DFT results

Compound; Case; Method; Remark; Result
V_O near the a-Al2O3/a-InGa3Zn2O8 interface; z = 2.0 Å into amorphous Al2O3, with z = 0 at interface 1; TASK; "one site in one model; a metastable level in HSE06; the same calculation in HSE06 missed its lab check"; ε(+1/0) − E_VBM, a-InGa3Zn2O8 1.78 eV
H interstitial near the amorphous HfO2/amorphous InGa3Zn2O8 interface; site in a-HfO2 at 6.0 Å from interface no. 2, bound to 1 O in the +1 state and to 2 Hf in the -1 state; DFT-HSE06; "one site in one model; a metastable level; this method missed its lab check"; "ε(0/-1) − E_VBM, a-InGa3Zn2O8 1.73 eV; conduction band minimum of amorphous InGa3Zn2O8 minus the (0/-1) charge transition level 1.13 eV; ε(0/-1) − E_VBM, a-HfO2 1.62 eV; conduction band minimum of amorphous HfO2 minus the (0/-1) charge transition level 3.93 eV"